DFT results

crystal, system, theory, remark, length of the diffusive jump over the energy barrier [angstrom], max. net displacement of a matrix atom in the diffusion jump [angstrom], "barrier height of that single hop above the higher of its two minima, at coarser numerical settings [eV]", "barrier height of that single hop above the lower of its two minima, at coarser numerical settings [eV]"
a-Ta2O5, "one Kr atom, at one cell's bottleneck, in a ring of 8 Ta and 8 O atoms, centred 1.63 Å from the nearest atom of the undisturbed glass, closest contact Kr to O 2.58 Å", r2SCAN+rVV10, a learned potential made the glass; bonds of the glass change, 4.8, 1.5, 0.78, 2.22
amorphous In2O3, "one H2 molecule, at one cell's bottleneck, in a ring of 4 In and 4 O atoms, centred 1.81 Å from the nearest atom of the undisturbed glass, closest contact H to O 1.89 Å", r2SCAN+rVV10, "a learned potential made the glass; bonds of the glass change; for the intact gas, which may also react with the glass", 2.7, 1.1, 0.45, 0.48
a-ZrSiO4, "one triplet O2 molecule, at one cell's bottleneck, in a ring of 2 Zr, 4 Si and 6 O atoms, centred 1.7 Å from the nearest atom of the undisturbed glass, closest contact O to O 2.41 Å", r2SCAN+rVV10, a learned potential made the glass; the search can miss sites where the gas takes an electron or reacts, 5.2, 1.0, 0.66, 1.82
a-CaMgSi2O6, "one H2 molecule, at one cell's bottleneck, in a ring of 1 Mg, 4 Si and 5 O atoms, centred 1.88 Å from the nearest atom of the undisturbed glass, closest contact H to Mg 1.98 Å", r2SCAN+rVV10, a learned potential made the glass; bonds of the glass change; a lower path may be missing, 4.0, 0.6, 0.04, 0.92